Task: estimate the DFT-r2SCAN result for an O atom (neighbours Zn at 1.90 Å (which has 2 O), Ga at 1.97 Å (5 O), Zn at 2.07 Å (3 O), Zn at 2.16 Å (5 O); 2.45 Å from the defect) at an O vacancy with one H 3.4 Å away (charge 0; as H on metal; the missing O was bonded to 1 Ga and 3 Zn; the metals nearest to the vacant site are Zn at 1.8 Å, Ga at 1.8 Å, Zn at 2.9 Å, Zn at 3.4 Å and Zn at 3.4 Å) in amorphous In-Ga-Zn-O (In:Ga:Zn = 1:1:2) (remark: a learned potential made the glass; this form is never the stable one in HSE06).
Answer: s-like net spin within the atom's PAW radius 0.004 electrons and p component of the local spin magnetization in the PAW sphere 0.047 electrons

Task: estimate the DFT-r2SCAN result for a Zn atom (neighbours O at 1.96, 1.99 and 2.04 Å; nearest metal Zn at 2.79 Å; 5.29 Å from the defect) with the most spin in its sphere at an O vacancy holding one H (charge 0; as H on metal; the missing O was bonded to 4 Zn; nearest metals Zn at 1.9 Å, Zn at 2.1 Å, Zn at 2.1 Å, Zn at 2.7 Å and Zn at 3.3 Å) in amorphous In-Zn oxide (In:Zn = 1:3) (remark: a learned potential made the glass; the structure isn't a minimum in HSE06; it may ionize in a larger cell; this form is never the stable one in HSE06).
Answer: s-like net spin within the atom's PAW radius 0.089 electrons, p component of the local spin magnetization in the PAW sphere 0.062 electrons and spin-up minus spin-down d occupation in the atom's PAW sphere -0.007 electrons

Q: What does DFT-r2SCAN give for an H atom (neighbours Ga at 1.68 Å (which has 2 O), In at 1.94 Å (5 O); nearest O at 2.69 and 2.74 Å) at an O vacancy holding one H (charge 0; as H on metal; the missing O was bonded to 2 In and 1 Ga; nearest metals Ga at 1.7 Å, In at 2.0 Å, In at 2.4 Å, Ga at 3.3 Å and Zn at 3.4 Å) in InGaZnO$_{4}$ (amorphous, quench rate = 3 K/ps) (remark: a learned potential made the glass; it may ionize in a larger cell; this form is never the stable one in HSE06)?
A: The s-like net spin within the atom's PAW radius is 0.012 electrons.

Task: estimate the DFT-r2SCAN result for an O atom (neighbours Zn at 1.99 Å (which has 4 O), Zn at 2.00 Å (5 O), Zn at 2.02 Å (5 O), In at 2.09 Å (2 O); 3.21 Å from the defect) at an O vacancy holding one H (charge 0; as H on metal; the missing O was bonded to 2 In and 2 Zn; nearest metals In at 1.6 Å, In at 2.1 Å, Zn at 2.3 Å, Zn at 3.1 Å and Zn at 3.5 Å) in amorphous In-Ga-Zn-O (In:Ga:Zn = 5:1:6) (remark: a learned potential made the glass; it may ionize in a larger cell; this form is never the stable one in HSE06).
Answer: s-like net spin within the atom's PAW radius 0.005 electrons and p component of the local spin magnetization in the PAW sphere 0.059 electrons

Task: estimate the HSE06 on r2SCAN geometries result for an O atom (neighbours Zn at 1.86 Å (which has 4 O), Ga at 1.86 Å (5 O), Ga at 1.88 Å (3 O); 3.26 Å from the defect) at an O vacancy holding one H (charge 0; as H on metal; the missing O was bonded to 2 Ga and 1 Zn; nearest metals Ga at 1.8 Å, Ga at 1.9 Å, Zn at 2.1 Å, Zn at 3.5 Å and In at 3.7 Å) in amorphous In-Ga-Zn-O (In:Ga:Zn = 1:4:1) (remark: a learned potential made the glass; it may ionize in a larger cell; this form is never the stable one in HSE06).
Answer: s-like net spin within the atom's PAW radius 0.008 electrons and p component of the local spin magnetization in the PAW sphere 0.051 electrons

Q: What does HSE06 on r2SCAN geometries give for a Zn atom (neighbours O at 1.95, 1.99 and 2.01 Å; H at 1.74 Å; nearest metal Zn at 2.89 Å; 1.74 Å from the defect) at an O vacancy holding one H (charge 0; as H on metal; the missing O was bonded to 1 Ga and 2 Zn; nearest metals Ga at 1.6 Å, Zn at 1.9 Å, Zn at 1.9 Å, Zn at 2.9 Å and Ga at 3.2 Å) in amorphous Ga-Zn oxide (Ga:Zn = 1:5) (remark: a learned potential made the glass; it may ionize in a larger cell; this form is never the stable one in HSE06)?
A: The s-like net spin within the atom's PAW radius is -0.004 electrons, the p component of the local spin magnetization in the PAW sphere is 0.002 electrons and the spin-up minus spin-down d occupation in the atom's PAW sphere is 0.017 electrons.

Q: What does DFT-r2SCAN give for an In atom (neighbours O at 2.02, 2.15, 2.15 and 2.61 Å; nearest metal Ga at 2.94 Å; 2.02 Å from the defect) with the most spin in its sphere at an O vacancy with one H 2.4 Å away (charge 0; as H on metal; the missing O was bonded to 2 In, 1 Ga and 1 Zn; the metals nearest to the vacant site are In at 2.0 Å, In at 2.1 Å, Ga at 2.2 Å, Zn at 2.5 Å and Zn at 3.6 Å) in amorphous In-Ga-Zn-O (In:Ga:Zn = 1:3:2) (remark: a learned potential made the glass; this form is never the stable one in HSE06)?
A: The s-like net spin within the atom's PAW radius is 0.145 electrons, the p component of the local spin magnetization in the PAW sphere is 0.091 electrons and the spin-up minus spin-down d occupation in the atom's PAW sphere is 0.001 electrons.

Task: estimate the LAK on r2SCAN geometries result for an In atom (neighbours O at 2.09, 2.14, 2.15, 2.25 and 2.33 Å; nearest metal Zn at 3.09 Å; 2.21 Å from the defect) at an O vacancy with one H 3.1 Å away (charge 0; as H on metal; the missing O was bonded to 3 In and 1 Zn; the metals nearest to the vacant site are In at 1.8 Å, In at 2.2 Å, In at 2.2 Å, In at 3.4 Å and In at 3.5 Å) in amorphous In-Zn-O with In:Zn = 2:1 (remark: a learned potential made the glass; the structure isn't a minimum in HSE06; this form is never the stable one in HSE06).
Answer: s-like net spin within the atom's PAW radius 0.005 electrons, p component of the local spin magnetization in the PAW sphere 0.004 electrons and spin-up minus spin-down d occupation in the atom's PAW sphere 0.005 electrons

Q: What does LAK on r2SCAN geometries give for an O atom (neighbours Ga at 1.80 Å (which has 4 O), Ga at 1.85 Å (4 O), Zn at 1.97 Å (4 O); 2.37 Å from the defect) at an O vacancy (charge +1; the missing O was bonded to 2 Ga and 1 Zn; nearest metals Ga at 1.7 Å, Zn at 2.3 Å, Ga at 3.1 Å, Ga at 3.3 Å and Ga at 3.4 Å) in amorphous Ga-Zn-O with Ga:Zn = 2:1 (remark: a learned potential made the glass; it may ionize in a larger cell; this form is never the stable one in HSE06)?
A: The s-like net spin within the atom's PAW radius is 0.011 electrons and the p component of the local spin magnetization in the PAW sphere is 0.060 electrons.

Task: estimate the HSE06 on r2SCAN geometries result for an H atom (neighbours Zn at 1.62 Å (which has 3 O), In at 1.84 Å (4 O); nearest O at 2.44 and 2.70 Å) at an O vacancy with one H 2.9 Å away (charge 0; as H on metal; the missing O was bonded to 3 In; the metals nearest to the vacant site are In at 2.1 Å, In at 2.5 Å, In at 2.6 Å, Ga at 2.7 Å and Ga at 3.1 Å) in amorphous In-Ga-Zn-O (In:Ga:Zn = 2:1:3) (remark: a learned potential made the glass; the structure isn't a minimum in HSE06; it may ionize in a larger cell; this form is never the stable one in HSE06).
Answer: s-like net spin within the atom's PAW radius 0.007 electrons

Q: What does HSE06 on r2SCAN geometries give for an In atom (neighbours O at 2.15, 2.20, 2.20, 2.25, 2.25 and 2.26 Å; nearest metal Zn at 2.99 Å; 5.7 Å from the defect) at an O vacancy holding one H (charge 0; as H on metal; the missing O was bonded to 2 In and 1 Zn; nearest metals Zn at 1.9 Å, In at 2.1 Å, In at 2.9 Å, In at 3.2 Å and In at 3.4 Å) in amorphous In-Zn-O with In:Zn = 1:1 (remark: a learned potential made the glass; it may ionize in a larger cell; this form is never the stable one in HSE06)?
A: The s-like net spin within the atom's PAW radius is 0.002 electrons, the p component of the local spin magnetization in the PAW sphere is 0.000 electrons and the spin-up minus spin-down d occupation in the atom's PAW sphere is 0.000 electrons.

Task: estimate the LAK on r2SCAN geometries result for an In atom (neighbours O at 2.15, 2.21, 2.21, 2.25, 2.28 and 2.32 Å; nearest metal Zn at 3.23 Å; 6.36 Å from the defect) at an O vacancy holding one H (charge 0; as H on metal; the missing O was bonded to 4 In; nearest metals In at 1.8 Å, In at 2.4 Å, In at 2.7 Å, In at 2.7 Å and Zn at 3.4 Å) in amorphous In-Zn-O with In:Zn = 5:1 (remark: a learned potential made the glass; it may ionize in a larger cell; this form is never the stable one in HSE06).
Answer: s-like net spin within the atom's PAW radius 0.002 electrons, p component of the local spin magnetization in the PAW sphere 0.001 electrons and spin-up minus spin-down d occupation in the atom's PAW sphere 0.000 electrons